Si-I, antimony–zinc complex (SbSi–ZnSi), charge 0, spin 1/2, about Cs symmetry, nucleus: Si with 1 Zn at 2.32 Å and 3 Si at 2.33 to 2.34 Å, 4.01 Å from the atom with the most spin
functional: r2SCAN on HSE06 geometries
remark: probably depends on the cell's size; rough, as it's sensitive to the k-mesh; the isotropic part lacks core polarization
²⁹Si Fermi contact term: 6.89 MHz
b(²⁹Si) (A∥ = a + 2b): -1.22 MHz

4H-SiC [P6_3mc], iron interstitial (Fe_i), 4H polytype, charge 0, spin 1, about C3v symmetry, nucleus: Si with 4 C at 1.85 to 2.05 Å and 1 Fe at 2.21 Å, 2.21 Å from the atom with the most spin, mean of 3 alike
functional: DD-PBE0 on HSE06 geometries
remark: the isotropic part lacks core polarization
²⁹Si Fermi contact term: 12.4 MHz
b(²⁹Si) (A∥ = a + 2b): -1.85 MHz

beta-Si3N4 [P6_3/m], gold substitutional on silicon (AuSi), charge -2, spin 1/2, about C1 symmetry, nucleus: Si with 4 N at 1.67 to 1.75 Å, 3.14 Å from the atom with the most spin
functional: HSE06
remark: the isotropic part lacks core polarization
²⁹Si Fermi contact term: 3.21 MHz
b(²⁹Si) (A∥ = a + 2b): -2.14 MHz